Computed values

SiMe2(NMe2)2 adsorbed on bare monoclinic ZrO2(-111) (molecular adsorption, coverage 0.75 nm⁻²) was studied in r2SCAN+rVV10, where its shortest bond from adsorbate N to surface Zr equals 2.54 Å, its largest change in Si-N bond length on adsorption equals 0.077 Å, its largest change in C-N bond length on adsorption equals 0.045 Å and its largest change in C-H bond length on adsorption equals -0.011 Å.